Calculated properties

Mn2YB2 in No. 139, neutral antisite Mn on the Y sublattice, 25-atom cell by optB86b-vdW -> density of states within about 0.4 eV of the Fermi level 0.747 states/eV per atom, spin polarisation near the Fermi level 7.96 %, net spin moment of the cell 18.57 μB, largest spin moment on one atom 3.896 μB
HfNiGa in P-62m, Zn substituting for Ga, 1 in 9 by r2SCAN meta-GGA -> density of states within about 0.4 eV of the Fermi level 0.387 states/eV per atom
MoTa2Zr2C5 in No. 44, Se substitutional on C (site 2 of 5), 1 in 15 by HSE06 hybrid DFT -> density of states within about 0.4 eV of the Fermi level 0.258 states/eV per atom
Al6Cu3NiCo2 in No. 8 by GGA-PBEsol -> density of states within about 0.4 eV of the Fermi level 0.362 states/eV per atom, spin polarisation near the Fermi level -2.07 %